DFT results

| crystal | system | theory | remark | result |
|---|---|---|---|---|
| a-SiO2 with 4.1 OH/nm² | reaction O-H* + (O)2Sn(NMe2)2* → (O)3Sn(NMe2)* + HNMe2 (later ligand exchange; following O-H* + Sn(NMe2)4 → O-Sn(NMe2)3* + HNMe2 and then O-H* + O-Sn(NMe2)3* → (O)2Sn(NMe2)2* + HNMe2; the grafted Sn is bonded to two O of the surface), cell cross-section 1.45 nm² parallel to the surface | RPBE//r2SCAN+rVV10 | r2SCAN+rVV10 missed its lab check on barriers; may be largely strain; one patch of a glass that a learned potential made | forward activation energy 0.81 eV; backward barrier from the adsorbed products 1.10 eV; energetic span δE, max(E_j − E_i) with state j after state i, desorption included 0.81 eV |
| H-covered Si(001)-2×1 | reaction Si3H8(g) + H* → Si2H5* + SiH4(g) (exchange with a surface group; the molecule's Si atom gives one of its own H atoms to the leaving group, and takes the surface's) at a surface Si atom, 2.36 nm² cell | ωB97M-V//r2SCAN+rVV10 with a CCSD(T) cluster correction | not checked against measurements | E_a (relative to the adsorbed state) 1.77 eV; relative energy of the transition state (zero = separated reactants) 1.18 eV; backward barrier from the adsorbed products 1.87 eV; energetic span δE, max(E_j − E_i) with state j after state i, desorption included 1.77 eV |